## V2GaN (R-3m)
DFT (r2SCAN) results
Re(ε) at 633 nm: -2.2
ε2 at 633 nm: 21

## Al(NH3)2F3 (C2/m)
r2SCAN+rVV10 results
mean Bader effective charge QB of Al: 2.61 e
mean Bader effective charge QB of N: -1.31 e
mean Bader effective charge QB of H: 0.45 e
mean Bader effective charge QB of F: -0.89 e

## Y-Ru-Ir-Ga compound Y2RuIrGa4 (No. 38)
DFT (r2SCAN) results
absorption cross section per particle volume (C_abs/V) for a small sphere immersed in water, 400 to 700 nm: 19 μm²/μm³
absorption cross section per particle volume (C_abs/V) for a small sphere immersed in water, 700 to 1350 nm: 6.1 μm²/μm³

## Sc-Pt-In compound ScPt3In2 (No. 65)
DFT (r2SCAN) results
bare Drude plasma energy: 4.18 eV
unscreened plasma energy (minimum over polarisation directions): 2.24 eV
lowest plasmon energy: 12.40 eV
Q_LSP (−ε′/ε″) at 633 nm: 0.03
solar energy absorption of an opaque layer: 40 %
VLT (10 nm film): 22 %

## CaTaO2N (calcium tantalum oxynitride) (No. 140)
hybrid DFT (HSE06) results
computed direct gap Eg^dir: 2.47 eV
computed E_gap with SO coupling: 2.33 eV
computed direct band gap with SOC: 2.36 eV
observed: CaTaO2N (Pnma): optical gap = 2.48 eV (powder, 298 K, approximate absorption onset, UV-Vis reflectance); CaTaO2N (perovskite, Pnma): optical gap = 2.4 eV (powder, from absorption onset wavelength, diffuse reflectance)

## lanthanum iridium boride (LaIrB) (No. 64)
DFT (r2SCAN) results
V/N: 19 Å^3/atom

## La5P4S (I4/mmm)
r2SCAN+rVV10 results
remark: metallic, and in good metals electrons carry most of the heat
bulk-to-shear modulus ratio: 1.67
longitudinal acoustic velocity: 5.27 km/s
shear wave velocity: 3.04 km/s
mean acoustic wave velocity: 3.38 km/s
Debye temperature: 334 K
κL,min: 0.70 W/m-K

## barium cobalt arsenide (BaCo4As12) (No. 204)
DFT (r2SCAN) results
net spin moment: 0.1 Bohr magnetons per atom